Relaxed structures from a DFT study of N on O's site in a stack of monoclinic HfO2(010) between TiN(001) electrodes with 3.7 more O per nm²

They can include metastable forms and reference structures, such as a clean host or a free molecule. Learned potentials proposed many of the starting structures, and made any amorphous part.

A periodic cell (Hf56N61O119Ti60), relaxed in HSE06:
296
Lattice="10.59 0 0 3.6134 10.0883 0 -0.6001 1.0899 30.2853" pbc="T T T"
Ti 6.752 0.863 0.017
Ti 4.924 3.261 0.022
Ti 3.3 5.926 -0.001
N 8.734 0.367 0.1
N 4.66 1.225 0.139
N 11.128 2.07 0.132
N 7.007 2.897 0.137
N 2.926 3.758 0.109
N 11.781 6.23 0.108
N 7.644 7.104 0.122
N 3.508 7.981 0.097
N 5.89 9.669 0.133
N 9.386 4.553 0.16
N 5.288 5.453 0.187
N 10.003 8.757 0.167
N 6.71 0.802 2.118
N 2.592 1.648 2.111
N 9.076 2.481 2.113
N 4.958 3.323 2.12
N 11.451 4.162 2.112
N 7.328 5.004 2.148
N 3.225 5.861 2.117
N 9.698 6.663 2.116
N 5.587 7.552 2.108
N 12.056 8.353 2.108
N 7.957 9.207 2.146
N 3.829 10.057 2.104
Ti 8.765 0.366 2.2
Ti 4.654 1.203 2.215
Ti 11.124 2.07 2.196
Ti 7.021 2.919 2.217
Ti 2.899 3.759 2.205
Ti 9.394 4.576 2.219
Ti 5.282 5.448 2.223
Ti 11.762 6.245 2.216
Ti 7.642 7.108 2.218
Ti 3.518 7.973 2.208
Ti 10.007 8.765 2.22
Ti 5.887 9.64 2.208
Ti 9.077 2.471 4.246
Ti 4.958 3.317 4.247
Ti 5.594 7.544 4.241
Ti 12.055 8.379 4.242
N 8.762 0.382 4.268
Ti 6.706 0.799 4.264
N 4.651 1.223 4.27
Ti 2.596 1.649 4.262
N 11.13 2.064 4.267
N 7.019 2.9 4.275
N 2.91 3.75 4.261
Ti 11.451 4.155 4.276
N 9.387 4.577 4.273
Ti 7.32 4.991 4.288
N 5.276 5.43 4.274
Ti 3.233 5.853 4.262
N 11.752 6.267 4.269
Ti 9.683 6.682 4.26
N 7.639 7.106 4.267
N 3.529 7.957 4.264
N 10.005 8.785 4.277
Ti 7.955 9.218 4.286
N 5.896 9.635 4.262
Ti 3.84 10.063 4.273
Ti 8.768 0.378 6.335
Ti 4.649 1.24 6.323
Ti 11.124 2.079 6.333
Ti 7.032 2.896 6.327
Ti 2.903 3.773 6.316
Ti 9.398 4.561 6.324
Ti 5.273 5.429 6.318
Ti 11.742 6.289 6.319
Ti 7.638 7.085 6.316
Ti 3.516 7.959 6.317
Ti 10.019 8.775 6.33
Ti 5.895 9.615 6.317
N 6.711 0.799 6.42
N 2.592 1.644 6.415
N 9.086 2.478 6.419
N 4.957 3.328 6.386
N 11.448 4.18 6.418
N 7.329 4.985 6.425
N 3.215 5.872 6.412
N 9.691 6.673 6.415
N 5.588 7.531 6.383
N 12.054 8.372 6.408
N 7.959 9.211 6.417
N 3.839 10.053 6.413
N 8.764 0.377 8.394
N 4.643 1.218 8.399
N 0.567 2.073 8.422
N 7.027 2.869 8.388
N 2.91 3.782 8.365
N 9.407 4.551 8.433
N 5.27 5.433 8.412
N 11.721 6.305 8.423
N 7.631 7.081 8.356
N 3.526 7.986 8.363
N 9.992 8.776 8.412
N 5.908 9.64 8.396
Ti 2.551 1.575 8.532
Ti 8.003 9.266 8.534
Ti 6.76 0.882 8.555
Ti 4.838 3.347 8.596
Ti 11.515 4.256 8.581
Ti 7.288 4.896 8.568
Ti 3.254 5.967 8.569
Ti 9.62 6.602 8.563
Ti 5.706 7.517 8.602
Ti 3.798 9.963 8.563
Ti 9.188 2.498 8.671
Ti 11.943 8.36 8.695
O 4.79 3.258 10.386
O 3.202 6.399 10.413
O 9.272 6.624 10.442
O 5.776 7.638 10.393
O 7.02 1.009 10.506
O 2.369 1.49 10.507
O 9.46 2.263 10.535
O 1.211 4.242 10.475
O 7.281 4.506 10.456
O 8.209 9.327 10.493
O 3.576 9.828 10.494
O 11.672 8.599 10.551
Hf 0.788 2.484 11.441
Hf 6.343 2.736 11.446
Hf 4.193 8.036 11.474
Hf 9.773 8.316 11.485
Hf 12.405 10.485 11.622
Hf 7.099 10.461 11.867
Hf 2.529 5.279 11.986
Hf 8.042 5.603 11.974
O 5.05 1.5 12.521
O 4.166 6.51 12.739
O 10.263 1.424 12.752
O 5.626 9.167 12.751
O 9.426 6.846 12.869
O 2.969 9.071 12.941
O 10.961 9.313 12.899
O 7.653 1.731 12.974
O 1.145 3.889 12.964
O 6.53 4.121 12.956
O 9.093 4.293 13.017
O 2.3 1.574 13.105
O 3.75 4.096 13.118
N 12.103 6.544 13.097
O 8.309 9.178 13.052
O 6.815 6.6 13.177
Hf 5.216 5.387 14.01
Hf 10.583 5.484 13.982
Hf 4.391 10.405 14.027
Hf 9.714 10.523 14.034
Hf 7.914 3.238 14.445
Hf 12.305 8.14 14.391
Hf 2.553 3.155 14.494
Hf 7.046 8.171 14.454
O 6.215 2.133 15.133
O 0.908 2.015 15.22
O 5.358 7.117 15.175
O 10.679 7.112 15.249
O 3.175 9.552 15.505
O 5.843 9.568 15.503
O 8.485 9.592 15.525
O 11.097 9.613 15.525
O 1.362 4.521 15.568
O 4.025 4.528 15.582
O 9.311 4.52 15.553
O 6.677 4.556 15.572
O 3.579 2.039 15.849
O 8.834 2.054 15.837
O 2.706 7.104 15.872
O 7.998 7.126 15.883
Hf 10.523 3.136 16.597
Hf 5.244 3.154 16.613
Hf 4.383 8.169 16.595
Hf 9.696 8.208 16.608
Hf 2.635 5.418 17.043
Hf 7.1 10.454 17.027
Hf 12.383 10.455 17.018
Hf 7.946 5.417 17.05
O 5.182 1.436 17.741
O 10.45 1.435 17.753
O 4.33 6.481 17.761
O 9.623 6.494 17.767
O 1.201 4.031 18.093
O 6.502 4.036 18.099
O 5.658 9.081 18.063
O 10.957 9.086 18.08
O 3.854 4.024 18.171
O 9.145 4.032 18.176
O 3.005 9.072 18.15
O 8.303 9.081 18.161
O 2.532 1.438 18.487
O 7.826 1.443 18.491
O 6.983 6.481 18.505
O 12.28 6.479 18.509
Hf 5.281 5.416 19.202
Hf 10.573 5.418 19.199
Hf 4.437 10.46 19.181
Hf 9.739 10.468 19.197
Hf 2.575 3.147 19.626
Hf 7.873 3.152 19.637
Hf 7.033 8.198 19.624
Hf 12.328 8.196 19.629
O 0.875 2.077 20.34
O 6.167 2.086 20.347
O 5.331 7.128 20.34
O 10.624 7.131 20.342
O 4.01 4.539 20.685
O 9.309 4.54 20.696
O 3.172 9.582 20.67
O 5.814 9.575 20.738
O 8.464 9.588 20.675
O 11.111 9.581 20.75
O 1.359 4.521 20.764
O 6.657 4.529 20.776
O 3.52 2.091 21.094
O 8.838 2.09 21.08
O 2.689 7.125 21.081
O 7.983 7.134 21.084
Hf 10.525 3.145 21.791
Hf 5.215 3.16 21.797
Hf 4.376 8.194 21.774
Hf 9.677 8.196 21.787
Hf 2.622 5.411 22.223
Hf 7.927 5.444 22.232
Hf 7.071 10.461 22.215
Hf 12.38 10.48 22.222
O -0.131 1.461 22.988
O 5.127 1.487 22.985
O 4.305 6.497 22.97
O 9.607 6.511 22.983
O 1.196 4.005 23.31
O 3.827 4.024 23.317
O 6.477 4.04 23.33
O 9.154 4.067 23.343
O 2.989 9.085 23.296
O 5.635 9.061 23.265
O 8.287 9.091 23.276
O 10.95 9.081 23.276
O 7.793 1.505 23.613
O 1.623 6.49 23.611
O 2.489 1.408 23.694
O 6.945 6.497 23.657
Hf 9.763 10.466 24.334
Hf 5.268 5.431 24.377
Hf 10.59 5.408 24.397
Hf 4.419 10.393 24.389
Hf 2.604 3.097 24.817
Hf 7.922 3.205 24.812
Hf 7.09 8.221 24.824
Hf 12.367 8.171 24.807
O 6.414 1.934 25.732
O 5.478 7.009 25.662
O 10.764 7.107 25.656
O 8.577 9.521 25.744
O 3.997 4.458 25.793
O 3.241 9.322 25.801
O 1.052 1.811 25.852
O 1.35 4.335 25.924
O 9.359 4.572 25.888
O 5.802 9.504 25.874
O 11.189 9.674 25.858
O 2.78 6.807 26.012
O 9.03 2.109 26.078
O 6.687 4.44 26.077
O 8.2 7.088 26.054
O 3.651 2.031 26.304
Hf 9.768 8.351 26.848
Hf 4.255 7.997 26.875
Hf 5.215 3.145 26.969
Hf 10.495 3.148 27.229
Hf 7.927 1.045 27.409
Hf 2.544 5.266 27.399
Hf 8.103 5.581 27.374
Hf 5.948 10.879 27.404
O 9.843 1.275 28.285
O 6.342 2.038 28.315
O 1.697 2.563 28.302
O 8.729 3.798 28.317
O 4.134 4.274 28.341
O 11.219 5.047 28.262
O 11.067 9.368 28.329
O 6.523 6.012 28.424
O 3.068 6.971 28.396
O 9.109 7.233 28.391
O 5.021 9.116 28.36
O 7.521 10.364 28.429
Ti 10.958 5.273 30.154
Ti 6.606 6.113 30.23
Ti 7.476 10.282 30.228
Ti 3.126 11.123 30.176
Ti 1.94 2.661 30.279
Ti 8.513 3.664 30.28
Ti 9.055 7.661 30.279
Ti 5.028 8.728 30.271
Ti 11.386 9.365 30.266
